Calculated properties

- CoSi2 on a Si(001) substrate, with segregated S: r2SCAN with HSE06 band edges (remark: this method failed its lab check) E_c − E_F at the interface 0.63 eV, E_F − E_v at the interface 0.49 eV
- ScPt on a Ge(110) substrate: r2SCAN with HSE06 band edges (remark: this method failed its lab check) E_c − E_F at the interface 0.46 eV, E_F − E_v at the interface 0.20 eV
- Sc3Si5 on a BAs(110) substrate: r2SCAN with HSE06 band edges (remark: this method failed a lab check: a barrier's change between two contacts on one III–V crystal; this method failed a lab check: a barrier's change between two nitrides or other such compounds on Si or Ge) E_c − E_F at the interface 1.51 eV, E_F − E_v at the interface 0.25 eV
- PdCu3 on c-BN(110): r2SCAN with HSE06 band edges (remark: this method failed its lab check) E_c − E_F at the interface 2.80 eV, E_F − E_v at the interface 2.98 eV
- ZrSi2 on a ZnO(10-10) substrate: r2SCAN with HSE06 band edges (remark: this method failed its lab check) E_c − E_F at the interface -0.37 eV, E_F − E_v at the interface 2.87 eV
- hexagonal MoS2(0001) contacted by orthorhombic Nb2B3(010): r2SCAN+rVV10 with HSE06 band edges (remark: this method failed a lab check: a barrier's change between two metals on one substrate) E_c − E_F at the interface 0.53 eV, E_F − E_v at the interface 0.92 eV
- cubic ZnTe(100) contacted by tetragonal NbRu(101): r2SCAN+rVV10 with HSE06 band edges (remark: this method failed a lab check: a barrier's change between two metals on one substrate) E_c − E_F at the interface 0.68 eV, E_F − E_v at the interface 1.35 eV
- Ni(111) on rutile-type ZnF2(110): r2SCAN+rVV10 with HSE06 band edges E_c − E_F at the interface 1.32 eV
- EuSi2 on a Si(001) substrate, with segregated Zr: r2SCAN with HSE06 band edges (remark: this method failed its lab check) E_c − E_F at the interface 0.39 eV, E_F − E_v at the interface 0.73 eV
- monoclinic Y2MoO6(100) contacted by tetragonal ZrSiS(001): r2SCAN+rVV10 with HSE06 band edges (remark: this method failed a lab check: a barrier's change between two metals on one substrate) E_c − E_F at the interface 0.45 eV, E_F − E_v at the interface 2.88 eV
- cubic AlAs(110) contacted by body-centered cubic Ra(100): r2SCAN+rVV10 with HSE06 band edges (remark: this method failed a lab check: a barrier's change between two metals on one substrate) E_c − E_F at the interface 0.69 eV, E_F − E_v at the interface 1.28 eV
- Cmcm NbB(010) on R-3m RbLuS2(0001): r2SCAN+rVV10 with HSE06 band edges (remark: this method failed a lab check: a barrier's change between two metals on one substrate) E_c − E_F at the interface 2.98 eV, E_F − E_v at the interface 0.25 eV
- C_Si at the NiSi(101)/Si(111) interface, 1.95×10¹⁴ atoms/cm²: r2SCAN meta-GGA (remark: another sort of site lies lower; a lone dopant may differ; an idealized interface; this method failed its lab check) n-type SBH 0.59 eV, valence-band Schottky barrier 0.19 eV
- ferroelectric orthorhombic HfO2(110) contacted by tetragonal CuAl2(211): r2SCAN+rVV10 with HSE06 band edges (remark: this method failed a lab check: a barrier's change between two metals on one substrate) E_c − E_F at the interface 1.63 eV, E_F − E_v at the interface 4.41 eV
- OsB2 on 3C-SiC(001): r2SCAN with HSE06 band edges (remark: this method failed its lab check) E_c − E_F at the interface 0.50 eV, E_F − E_v at the interface 1.72 eV
- LaIr5 on an AlSb(001) substrate: r2SCAN with HSE06 band edges (remark: this method failed its lab check) E_c − E_F at the interface 0.86 eV, E_F − E_v at the interface 0.71 eV
- P6/mmm YGa2(0001) on F-43m InAs(111)A: r2SCAN+rVV10 with HSE06 band edges (remark: this method failed a lab check: a barrier's change between two metals on one substrate) E_c − E_F at the interface -0.48 eV, E_F − E_v at the interface 0.77 eV
- amorphous Si0.6Hf0.4O2 on Ga2AsP: r2SCAN with hybrid band edges (remark: a learned potential made the glass; this method failed its lab check) conduction band offset (Si0.6Hf0.4O2 minus Ga2AsP) 2.679 eV, valence band offset (barrier for holes from Ga2AsP into Si0.6Hf0.4O2) 3.487 eV
- zircon-type TbPO4(110) contacted by cubic PrB6(111): r2SCAN+rVV10 with HSE06 band edges (remark: this method failed a lab check: a barrier's change between two metals on one substrate; 4f levels left out) E_c − E_F at the interface 2.67 eV, E_F − E_v at the interface 5.24 eV
- MgPd on a H-terminated diamond(111) substrate: r2SCAN with HSE06 band edges (remark: this method failed its lab check) E_c − E_F at the interface 4.43 eV, E_F − E_v at the interface 0.86 eV
- Cmcm HfGe2(001) on I4/mmm OsAl2(101): r2SCAN+rVV10 with HSE06 band edges (remark: this method failed a lab check: a barrier's change between two metals on one substrate) E_c − E_F at the interface 0.78 eV, E_F − E_v at the interface 0.25 eV
- Pm-3m YZn(100) on Fm-3m LiH(100): r2SCAN+rVV10 with HSE06 band edges (remark: this method failed a lab check: a barrier's change between two metals on one substrate) E_c − E_F at the interface 1.61 eV, E_F − E_v at the interface 2.36 eV
- scandium substitution for nickel at the NiGe(101)/Ge(111) interface, 1.79×10¹⁴ atoms/cm²: r2SCAN meta-GGA (remark: another sort of site lies lower; a nearly equal site gives another shift; the Fermi level reaches a band edge; a lone dopant may differ; an idealized interface; this method failed its lab check) n-type SBH 0.34 eV, valence-band Schottky barrier 0.02 eV
- Hf(0001) contact to 1L MoS2: r2SCAN+rVV10 with HSE06 band edges (remark: this method failed a lab check: a barrier's change between two contacts, against spectra) E_c − E_F at the interface 0.876 eV, E_F − E_v at the interface 1.202 eV